Task: estimate the r²SCAN result for the (0001) ScAlTeO6 surface (P-31c).
Answer: surface energy 1.50 J/m²

Q: What does r²SCAN give for BiScTeO6 (P-31c)?
A: The volume is 13.5 Å³ per atom.

Q: What does the Bethe-Salpeter equation for an X-ray absorption spectrum (on r2SCAN's bands) give for Li3(O2)F (P63/mmc)?
A: The cross-section at the first peak of the O K edge by the Bethe-Salpeter equation is 5.72 Mb.

Task: estimate the DD-r2SCANH with spin-orbit coupling result for BaBe2As2 (P-3m1).
Answer: theoretical band gap 0.65 eV

Q: What does r²SCAN give for the (113) Mg2NiBeGe2 surface (P-4m2) (spin-restricted)?
A: The surface energy is 1.10 J/m².

Task: estimate the rev-vdW-DF2 result for NaCa2Bi3 (P-62m).
Answer: formation energy -0.57 eV per atom

Task: estimate the r²SCAN result for Sc5CN4 (I4/m).
Answer: density 4.17 g/cm³, energy above competing phases 100 meV/atom, cohesive energy 6.45 eV/atom and states at Fermi level 0.28 per eV per atom

Q: What does r²SCAN give for Li2PtAl3O6 (P63/mmc)?
A: The net magnetic moment is 0.00 μB per atom.

Q: What does Boltzmann equation in r2SCAN give for ordered Cs2Hg1.5Cd1.5Te3S (C2) (temperature: 300)?
A: The mean width of the phonons, as a share of their frequency, at 300 K by the Boltzmann equation in r2SCAN is 8.90 %.

Q: What does r2SCAN, calibrated give for Sn(BF4)2 (I4/m)?
A: The isomer shift of ¹¹⁹Sn is 4.88 mm/s.

Q: What does r2SCAN+rVV10 give for Li4Ag2BiSb (P-4m2)?
A: The volume is 18.5 Å³ per atom.

Q: What does r2SCAN+rVV10 give for the (130) C49-TiSi2 surface?
A: The surface energy is 1.97 J/m².

Task: estimate the r2SCAN+U, with independent particles result for V6O13 (C2/m) (gap: HSE06, wavelength: 365, period: 100, width: 30, height: 150).
Answer: film's refractive index n at 365 nm 2.85 and film's extinction coefficient k at 365 nm 0.64

Q: What does r²SCAN give for Na2Si2O5 (P21/c)?
A: The static dielectric constant is 5.0.

Q: What does r²SCAN give for Rb3ReO5 (P-1)?
A: The formation energy is -1.93 eV per atom.

Q: What does evGW0 give for In4S3 (Pnnm)?
A: The theoretical band gap is 1.40 eV.